Computed values

r²SCAN predicts that B2 TaMo has a Ta 5d PDOS at EF (states/eV/Ta atom) of 0.36 and a Mo 4d PDOS at EF (states/eV/Mo atom) of 0.56.

r²SCAN gives RuAuZn (space group #129) a Ru 4d PDOS at EF (states/eV/Ru atom) of 0.90, an Au 5d PDOS at EF (states/eV/Au atom) of 0.063 and a Zn 3d PDOS at EF (states/eV/Zn atom) of 0.013.

r2SCAN+rVV10 predicts that GeNbTe₄ (space group #36) has a Ge 4s PDOS at EF (states/eV/Ge atom) of 0.067, a Ge 4p PDOS at EF (states/eV/Ge atom) of 0.18, a Nb 4d PDOS at EF (states/eV/Nb atom) of 0.80, a Te 5s PDOS at EF (states/eV/Te atom) of 0.022 and a Te 5p PDOS at EF (states/eV/Te atom) of 0.46.

r²SCAN gives PdPt₆B₃ (space group #1) a Pd 4d PDOS at EF (states/eV/Pd atom) of 0.42, a Pt 5d PDOS at EF (states/eV/Pt atom) of 0.33 and a B 2p PDOS at EF (states/eV/B atom) of 0.20.

r²SCAN gives Ba₂AgAu₆Bi (space group #12) a Ba 5d PDOS at EF (states/eV/Ba atom) of 0.41, an Ag 4d PDOS at EF (states/eV/Ag atom) of 0.045, an Au 5d PDOS at EF (states/eV/Au atom) of 0.055, a Bi 6s PDOS at EF (states/eV/Bi atom) of 0.026 and a Bi 6p PDOS at EF (states/eV/Bi atom) of 0.59.

r2SCAN+rVV10 predicts that AgSe₄ (space group #14) has an Ag 4d PDOS at EF (states/eV/Ag atom) of 0.076 and a Se 4p PDOS at EF (states/eV/Se atom) of 0.25.

r²SCAN predicts that ordered CaNi₂Sb₀.₅As₁.₅ (space group #115) has a Ca 3d PDOS at EF (states/eV/Ca atom) of 0.28, a Ni 3d PDOS at EF (states/eV/Ni atom) of 0.73, a Sb 5s PDOS at EF (states/eV/Sb atom) of 0.074, a Sb 5p PDOS at EF (states/eV/Sb atom) of 0.33, an As 4s PDOS at EF (states/eV/As atom) of 0.058 and an As 4p PDOS at EF (states/eV/As atom) of 0.42.

r²SCAN predicts that NbW₆Mo (space group #123) has a Nb 4d PDOS at EF (states/eV/Nb atom) of 0.31, a W 5d PDOS at EF (states/eV/W atom) of 0.28 and a Mo 4d PDOS at EF (states/eV/Mo atom) of 0.30.

r²SCAN predicts that Sc₄Ni₃Pt (space group #166) has a Sc 3d PDOS at EF (states/eV/Sc atom) of 0.55, a Ni 3d PDOS at EF (states/eV/Ni atom) of 0.53 and a Pt 5d PDOS at EF (states/eV/Pt atom) of 0.18.

r²SCAN gives SrZrP₂ (space group #166) a Sr 4d PDOS at EF (states/eV/Sr atom) of 0.075, a Zr 4d PDOS at EF (states/eV/Zr atom) of 0.13 and a P 3p PDOS at EF (states/eV/P atom) of 0.088.

r²SCAN predicts that VAs (space group #187) has a V 3d PDOS at EF (states/eV/V atom) of 0.56, an As 4s PDOS at EF (states/eV/As atom) of 0.001 and an As 4p PDOS at EF (states/eV/As atom) of 0.027.

r²SCAN gives Ca₃Ni₂Zn₃ (space group #62) a Ca 3d PDOS at EF (states/eV/Ca atom) of 0.39, a Ni 3d PDOS at EF (states/eV/Ni atom) of 0.38 and a Zn 3d PDOS at EF (states/eV/Zn atom) of 0.006.

r²SCAN predicts that Mn₂TaSe₄ (space group #2) has a Mn 3d PDOS at EF (states/eV/Mn atom) of 0.026, a Ta 5d PDOS at EF (states/eV/Ta atom) of 0.21 and a Se 4p PDOS at EF (states/eV/Se atom) of 0.032.

r²SCAN gives Au₄GaSn₂Sb (space group #10) a Sb 5p PDOS at EF (states/eV/Sb atom) of 0.69.

r²SCAN predicts that La₆Cu₂Ag (space group #71) has a La 5d PDOS at EF (states/eV/La atom) of 1.25, a La 4f PDOS at EF (states/eV/La atom) of 0.12, a Cu 3d PDOS at EF (states/eV/Cu atom) of 0.10 and an Ag 4d PDOS at EF (states/eV/Ag atom) of 0.082.

r2SCAN+rVV10 predicts that Ba2USe2S2 (space group I4/mmm) has a Ba 5d PDOS at EF (states/eV/Ba atom) of 0.029, a U 6d PDOS at EF (states/eV/U atom) of 0.069, a U 5f PDOS at EF (states/eV/U atom) of 1.41, a Se 4p PDOS at EF (states/eV/Se atom) of 0.049 and a S 3p PDOS at EF (states/eV/S atom) of 0.051.